Relaxed structures from a DFT study of a free-standing 0.44 nm diameter [0001] nanowire of Ti (P63/mmc); 4 atoms per repeat

They can include metastable forms, forms that only their symmetry keeps from distorting, and reference structures, such as a clean host or a free molecule. Many lattices were held, and may come from another functional.

A wire (4 Ti atoms), relaxed in PBEsol:
4
Lattice="4.6383 0 0 0 14.4 0 0 -7.2 12.4708" pbc="T F F"
Ti 1.16 2.35 5.514
Ti 1.16 4.85 5.514
Ti 3.479 3.6 6.235
Ti 1.16 3.6 7.679

A wire (4 Ti atoms), relaxed in r2SCAN:
4
Lattice="4.6383 0 0 0 14.4 0 0 -7.2 12.4708" pbc="T F F"
Ti 1.16 2.332 5.504
Ti 1.16 4.868 5.504
Ti 3.479 3.6 6.235
Ti 1.16 3.6 7.699

A wire (4 Ti atoms, net moment 1.8 μB), relaxed in r2SCAN:
4
Lattice="4.6383 0 0 0 14.4 0 0 -7.2 12.4708" pbc="T F F"
Ti 1.16 2.339 5.507
Ti 1.16 4.861 5.507
Ti 3.479 3.6 6.235
Ti 1.16 3.6 7.691
